Calculated properties

monoclinic Pd₂GaSb [P2₁/c] was studied in DFT (r2SCAN), where its calculated VBM–CBM gap equals 0.0 eV.